Computed values

| crystal | space group | case | functional | calculated band gap [eV] | experiment |
|---|---|---|---|---|---|
| (010)-oriented HfNbTi2C4 surface | Cm | 7.8 Å film | HSE06 | 0.00 | - |
| Ta3Cu2Al3 | P3m1 | (11-20) surface, 8.7 Å film | HSE06 | 0.00 | - |
| Zr3NbS8 | R-3m | - | HSE06 | 0.00 | - |
| Ru4Pd2Ni2Si7Ge | Cm | - | r2SCAN | 0.00 | - |
| HfTa2N | P4/nmm | (100) surface, 9.8 Å film | HSE06 | 0.00 | - |
| Ag2ZnSiS2Te2 | Fmm2 | - | PBEsol | 0.00 | - |
| MnRuRhSi | F-43m | - | v2-sregTM | 0.00 | - |
| (101)-oriented MoSi2-type Au2Al surface | - | 9.3 Å film | HISS | 0.00 | bulk Au2Al (phase not stated): band gap = 0 eV (metallic, no gap) |